{"compound": "SiS2", "space_group": "P3221", "system": "under 4.5 GPa", "method": "HSE06", "calculated VBM–CBM gap [eV]": 3.2}
{"compound": "In2Zn2Lu3Y", "space_group": "I4mm", "method": "rev-vdW-DF2", "calculated VBM–CBM gap [eV]": 0.0}
{"compound": "SnTe", "space_group": "R-3m", "system": "biaxially strained by +1.5% in the (0001) plane", "experiment": "unstrained SnTe (phase not stated): band gap 0.3 eV (4 K, approximate)", "method": "r²SCAN", "calculated VBM–CBM gap [eV]": 0.0}
{"compound": "SnLiRbCl6", "space_group": "P312", "system": "under 1 GPa", "method": "GGA-PBEsol", "calculated VBM–CBM gap [eV]": 3.0}
{"compound": "YNi3ZnAl", "space_group": "P2/m", "system": "on the lattice of CaNi3ZnAl", "method": "r²SCAN", "calculated VBM–CBM gap [eV]": 0.0}
{"compound": "CdB2SiO6", "space_group": "R-3", "method": "evGW0@r²SCAN", "calculated VBM–CBM gap [eV]": 7.0}
{"compound": "GeSi4", "space_group": "I-4m2", "system": "at 1 GPa", "experiment": "Si0.8Ge0.2 (alloy, amorphous): optical gap 1.62 eV (film, hydrogenated (a-Si1-xGex:H), glow discharge)", "method": "HSE06", "calculated VBM–CBM gap [eV]": 1.0}
{"compound": "RbHS", "space_group": "P21/m", "method": "HSE06", "calculated VBM–CBM gap [eV]": 4.2}